DFT results

Compound; System; Theory; Remark; Result
surface reaction CH₂CCH(ads) + O(ads) → CHCCH(ads) + OH(ads) on Ir(100); -; harmonic transition-state theory on rev-vdW-DF2; this method missed its lab check on barriers; "log₁₀(k1/s⁻¹), forward step, per site with θ = 1 for each adsorbed reactant, T = 200 °C 4.0; log₁₀(k1/s⁻¹), forward step, per site with θ = 1 for each adsorbed reactant, T = 300 °C 5.6; log₁₀(k1/s⁻¹), forward step, per site with θ = 1 for each adsorbed reactant, T = 400 °C 6.7; log10 of the reverse reaction rate per site in s⁻¹ at unit coverages and 300 °C 7.7"
the reaction RuO(dmbd)* → Ru(dmbd)* + O* on Ru(10-11); dmbd: 2,3-dimethylbutadiene; harmonic transition-state theory on optB88-vdW//rev-vdW-DF2; the same calculation in rev-vdW-DF2 missed its lab check on barriers; "log10 k_fwd (s⁻¹) at 200 °C 12.4; log10 k_fwd (s⁻¹) at 300 °C 12.5; log10 k_fwd (s⁻¹) at 400 °C 12.5; log10 of the reverse reaction rate per site in s⁻¹ at unit coverages and 300 °C 9.7"
the reaction CH3NCH2* → CH2NCH2* + H* on Al-terminated Ni2Al3(10-11); -; harmonic transition-state theory on r2SCAN+rVV10//rev-vdW-DF2; the same calculation in rev-vdW-DF2 missed its lab check on barriers; "log10 k_fwd (s⁻¹) at 200 °C 5.9; log10 k_fwd (s⁻¹) at 300 °C 7.1; log10 k_fwd (s⁻¹) at 400 °C 8.0; log10 of the reverse reaction rate per site in s⁻¹ at unit coverages and 300 °C 8.3; log10 of the reactive sticking probability at 300 °C 0.0"
(Cp)* → CHCHCHCHCH* step on the Pt(111) surface; -; harmonic transition-state theory on rev-vdW-DF2; this method missed its lab check on barriers; "log10 k_fwd (s⁻¹) at 200 °C -1.4; log10 k_fwd (s⁻¹) at 300 °C 1.2; log10 k_fwd (s⁻¹) at 400 °C 3.0; log10 kr (s⁻¹) for the reverse reaction at 300 °C 4.0"
reaction Al(iPr-amd)Cl* → Al(iPr-amd)* + Cl* on Al-terminated NiAl(100); iPr-amd: N,N'-diisopropylacetamidinate; harmonic transition-state theory on optB88-vdW//rev-vdW-DF2; the same calculation in rev-vdW-DF2 missed its lab check on barriers; "log10 k_fwd (s⁻¹) at 200 °C 4.8; log10 k_fwd (s⁻¹) at 300 °C 6.2; log10 k_fwd (s⁻¹) at 400 °C 7.1; log10 of the reverse reaction rate per site in s⁻¹ at unit coverages and 300 °C 6.9"
the reaction RhO(Cp)* → Rh(Cp)* + O* on Rh(100); -; harmonic transition-state theory on rev-vdW-DF2; "this method missed its lab check on barriers; a bond is so stretched that an adsorbate may be little more than its pieces; the barrier may be far too high, as the path may not begin at the reactant's lowest pose"; "log10 k_fwd (s⁻¹) at 200 °C 5.4; log10 k_fwd (s⁻¹) at 300 °C 6.6; log10 k_fwd (s⁻¹) at 400 °C 7.5"
O transfer to the surface (MoO₂Br₂* → MoOBr₂* + O*) on the Si-terminated (112) slab of tetragonal MoSi₂ with a preadsorbed Mo layer of 19.4 atoms nm⁻²; in-plane cell area 1.24 nm²; harmonic transition-state theory on r2SCAN+rVV10//rev-vdW-DF2; "the same calculation in rev-vdW-DF2 missed its lab check on clean surfaces' barriers; the surface itself rearranges; an adsorbed state may be short-lived; it may split as it lands; the barrier may be far too high, as the path may not begin at the reactant's lowest pose; may be too fast, as any rise to the separated fragments isn't counted"; "log10 k_fwd (s⁻¹) at 200 °C -0.2; log10 k_fwd (s⁻¹) at 300 °C 2.1; log10 k_fwd (s⁻¹) at 400 °C 3.8"
CH₃CHCH₂N(CH₃)CH₃* dissociating to CH₃CHCH₂* + N(CH₃)₂* on Al/Cu-terminated θ-CuAl₂ (101); -; harmonic transition-state theory on optB88-vdW//rev-vdW-DF2; the same calculation in rev-vdW-DF2 missed its lab check on barriers; "log10 k_fwd (s⁻¹) at 200 °C 3.9; log10 k_fwd (s⁻¹) at 300 °C 5.9; log10 k_fwd (s⁻¹) at 400 °C 7.2; log10 of the reverse reaction rate per site in s⁻¹ at unit coverages and 300 °C 1.9"
the reaction SiH4* → SiH3* + H* on Si-terminated PtSi(011) (axes b < a < c) precovered with 10.1 F per nm²; 1.58 nm² cell; harmonic transition-state theory on optB88-vdW//rev-vdW-DF2; "the same calculation in rev-vdW-DF2 missed its lab check on clean surfaces' barriers; the surface itself rearranges; the layer rearranges into a lower form than its reference; an adsorbed state may be short-lived; it may split as it lands; the layer has a lower arrangement that the search missed; counts from the reactant's rearranged layer; the top may be too high, as its layer is in a higher form than the reactant's; may include a further rebuilding of the surface; the barrier may be too low, as DFT didn't follow the whole path"; "log10 k_fwd (s⁻¹) at 200 °C -0.4; log10 k_fwd (s⁻¹) at 300 °C 1.4; log10 k_fwd (s⁻¹) at 400 °C 2.7"
decomposition of AlI₃* to AlI₂* + I* over Al/Co-terminated CoAl(110) in the presence of preadsorbed atomic chlorine (6.6 atoms/nm²); in-plane cell area 0.91 nm²; harmonic transition-state theory on r2SCAN+rVV10//rev-vdW-DF2; "the same calculation in rev-vdW-DF2 missed its lab check on clean surfaces' barriers; the energy of spin polarization is rev-vdW-DF2's; the layer rearranges into a higher form than its reference, and a lower one may exist; the saddle has no imaginary mode on a rigid slab; the slab's lower magnetic state isn't used; may be too fast, as any rise to the separated fragments isn't counted"; "log10 k_fwd (s⁻¹) at 200 °C 2.7; log10 k_fwd (s⁻¹) at 300 °C 4.4; log10 k_fwd (s⁻¹) at 400 °C 5.6"
surface reaction MoBr₄_ads → MoBr₃_ads + Br_ads on Mo(110) with 14.3 × 10¹⁴ cm⁻² of preadsorbed Zn; in-plane cell area 1.12 nm²; harmonic transition-state theory on r2SCAN+rVV10//rev-vdW-DF2; "the same calculation in rev-vdW-DF2 missed its lab check on clean surfaces' barriers; may be too fast, as any rise to the separated fragments isn't counted"; "log10 k_fwd (s⁻¹) at 200 °C 4.2; log10 k_fwd (s⁻¹) at 300 °C 5.8; log10 k_fwd (s⁻¹) at 400 °C 6.9; log10 of the reactive sticking probability at 300 °C 0.0"
reaction SiH3CH3* → CH3* + SiH3* on Co/Si-terminated CoSi(100) precovered with 3.2 Me-amd per nm²; 1.56 nm² cell, Me-amd: N,N'-dimethylacetamidinate; harmonic transition-state theory on r2SCAN+rVV10//rev-vdW-DF2; "the same calculation in rev-vdW-DF2 missed its lab check on clean surfaces' barriers; it may split as it lands; the layer has a lower arrangement that the search missed; the slab's lower magnetic state isn't used"; "log10 k_fwd (s⁻¹) at 200 °C -1.6; log10 k_fwd (s⁻¹) at 300 °C 0.9; log10 k_fwd (s⁻¹) at 400 °C 2.7"
Cl transfer from adsorbed SiH₃Cl to the surface, leaving adsorbed SiH₃, on Si-terminated C54-TiSi₂(111) already bearing 10.3 CH₃ per square nanometer; in-plane cell area 1.36 nm²; harmonic transition-state theory on rev-vdW-DF2; "this method missed its lab check on clean surfaces' barriers; the surface itself rearranges; the layer rearranges into a lower form than its reference; the layer has a lower arrangement that the search missed; counts from the reactant's rearranged layer; the top may be too high, as its layer is in a higher form than the reactant's; may include a further rebuilding of the surface; the barrier may be too low, as DFT didn't follow the whole path"; "log10 k_fwd (s⁻¹) at 200 °C -15.7; log10 k_fwd (s⁻¹) at 300 °C -11.2; log10 k_fwd (s⁻¹) at 400 °C -8.0"
reaction Hf(CH3)2(Cp)* → Hf(CH3)(Cp)* + CH3* on Hf/N-terminated HfN(100); -; harmonic transition-state theory on optB88-vdW//rev-vdW-DF2; "the same calculation in rev-vdW-DF2 missed its lab check on barriers; the saddle has no imaginary mode on a rigid slab"; "log10 k_fwd (s⁻¹) at 200 °C 5.8; log10 k_fwd (s⁻¹) at 300 °C 7.0; log10 k_fwd (s⁻¹) at 400 °C 7.8; log10 of the reverse reaction rate per site in s⁻¹ at unit coverages and 300 °C 6.9"
reaction Ni(CH2CHCH2)(Cp)* → Ni(cyclo[CCHCHCHCH])(CH2CHCH2)* + H* on Ni/Si-terminated NiSi(010) (axes b < a < c); -; harmonic transition-state theory on r2SCAN+rVV10//rev-vdW-DF2; "the same calculation in rev-vdW-DF2 missed its lab check on barriers; the barrier may be far too high, as the path may not begin at the reactant's lowest pose"; "log10 k_fwd (s⁻¹) at 200 °C 0.5; log10 k_fwd (s⁻¹) at 300 °C 2.8; log10 k_fwd (s⁻¹) at 400 °C 4.4; log10 of the reactive sticking probability at 300 °C 0.0"
Al(CH₃CH(CH₂)CH₃)(Cp)* → Al(Cp)* + CH₃CH(CH₂)CH₃* on Al/Ir-terminated IrAl(110); -; harmonic transition-state theory on RPBE//rev-vdW-DF2; "an adsorbate's ring lies on the surface, and has nearly left its metal; the barrier may be far too high, as the top wasn't joined to the reactant; no saddle, as the path falls straight to the products"; "log10 k_fwd (s⁻¹) at 200 °C 2.1; log10 k_fwd (s⁻¹) at 300 °C 4.2; log10 k_fwd (s⁻¹) at 400 °C 5.6"
Me-amd loss from adsorbed Al(Me-amd)Cl₂, giving AlCl₂* + Me-amd*, on Al/Ru-terminated RuAl(110); Me-amd: N,N'-dimethylacetamidinate; harmonic transition-state theory on r2SCAN+rVV10//rev-vdW-DF2; "the same calculation in rev-vdW-DF2 missed its lab check on barriers; the slab's lower magnetic state isn't used"; "log10 k_fwd (s⁻¹) at 200 °C 10.9; log10 k_fwd (s⁻¹) at 300 °C 11.0; log10 k_fwd (s⁻¹) at 400 °C 11.1; log10 of the reverse reaction rate per site in s⁻¹ at unit coverages and 300 °C 12.4; log10 of the reactive sticking probability at 300 °C 0.0"
the reaction Al(CH3)3* → Al(CH3)2* + CH3* on Al-terminated Al3Ta(110) precovered with 5.7 I per nm²; 1.4 nm² cell; harmonic transition-state theory on RPBE//rev-vdW-DF2; "the layer rearranges into a higher form than its reference, and a lower one may exist; it may split as it lands; only an estimate, as no saddle converged; the reactant is unbound in this method, so this means little"; "log10 k_fwd (s⁻¹) at 200 °C 10.9; log10 k_fwd (s⁻¹) at 300 °C 11.3; log10 k_fwd (s⁻¹) at 400 °C 11.5"
reaction Ni(CH2CHCH2)2* → Ni(CH2CHCH2)* + CH2CHCH2* on Ni-terminated δ-Ni2Si(100) (axes b < a < c) precovered with 2.9 N(CH3)2 per nm²; in-plane cell area 1.05 nm²; harmonic transition-state theory on r2SCAN+rVV10//rev-vdW-DF2; "the same calculation in rev-vdW-DF2 missed its lab check on clean surfaces' barriers; the layer rearranges into a higher form than its reference, and a lower one may exist; an adsorbed state may be short-lived; DFT didn't follow the whole path; may be too fast, as any rise to the separated fragments isn't counted"; "log10 k_fwd (s⁻¹) at 200 °C 10.0; log10 k_fwd (s⁻¹) at 300 °C 10.5; log10 k_fwd (s⁻¹) at 400 °C 10.9"
reaction Al(N(CH3)2)I* → AlI* + N(CH3)2* on Al/Cu-terminated η2-CuAl(001) (axes b < c < a); -; harmonic transition-state theory on rev-vdW-DF2; "this method missed its lab check on barriers; a lower path, on which other bonds change too, may exist"; "log10 k_fwd (s⁻¹) at 200 °C 1.0; log10 k_fwd (s⁻¹) at 300 °C 3.3; log10 k_fwd (s⁻¹) at 400 °C 4.8; log10 of the reverse reaction rate per site in s⁻¹ at unit coverages and 300 °C 7.0"
conversion of adsorbed amidine HMe-amd to adsorbed amidinate Me-amd plus adsorbed H on CoSi₂(110), Co/Si-terminated; HMe-amd: N,N'-dimethylacetamidine, Me-amd: N,N'-dimethylacetamidinate; harmonic transition-state theory on rev-vdW-DF2; this method missed its lab check on barriers; "log10 k_fwd (s⁻¹) at 200 °C 7.3; log10 k_fwd (s⁻¹) at 300 °C 8.5; log10 k_fwd (s⁻¹) at 400 °C 9.3; log10 of the reverse reaction rate per site in s⁻¹ at unit coverages and 300 °C 4.6; log10 of the reactive sticking probability at 300 °C 0.0"
reaction Al(CH3CH(CH2)CH3)2Cl* → Al(CH3CH(CH2)CH3)Cl* + CH3CH(CH2)CH3* on Al-terminated D023-ZrAl3(110); -; harmonic transition-state theory on RPBE//rev-vdW-DF2; no saddle, as the path falls straight to the products; "log10 k_fwd (s⁻¹) at 200 °C 13.0; log10 k_fwd (s⁻¹) at 300 °C 13.0; log10 k_fwd (s⁻¹) at 400 °C 13.0; log10 of the reverse reaction rate per site in s⁻¹ at unit coverages and 300 °C 7.0; log10 of the reactive sticking probability at 300 °C -5.0"